Calculated properties

- pre-reactive complex for the oxidative addition reaction RhH(CO)3 + N2H4 → RhH(NH2)2(CO)3 in the gas phase, in the singlet electronic state: ωB97X-D3(BJ) N···N separation for the bond broken by the reaction 1.43 Å, Mayer bond order of the N-N bond cleaved in the reaction 1.07, Rh-N distance, shorter of the reaction's new bonds 2.23 Å, Mayer bond order (MBO) of the shorter Rh–N bond made in the reaction 0.36, Rh-N distance, longer of the reaction's new bonds 3.08 Å, Mayer bond order (MBO) of the longer Rh–N bond made in the reaction 0.00
- gas-phase oxidative addition Ir(C2H4)Cp + N2H4 → Ir(C2H4)(NH2)2Cp: ωB97X-D3(BJ) N–N distance of the broken bond in the product 2.61 Å, product-state N–N bond order from Mayer analysis (bond broken in the reaction) 0.00, Ir-N bond distance in the product (shorter new bond) 2.05 Å, Mayer bond order between Ir and N for the shorter new bond in the product 0.90, longer new Ir-N bond length in the product 2.06 Å, MBO(Ir-N), longer new bond, product 0.87